Computed values

compound; symmetry; system; functional; density of states within about 0.4 eV of the Fermi level [states/eV per atom]
tetragonal TiNbC2; No. 123; -; DFT-PBEsol; 0.297
trigonal ScZr3Zn8; No. 156; Mg_{Zr} (next to 12 Zn and 4 Zr), 1 out of 9; DFT (r2SCAN); 0.788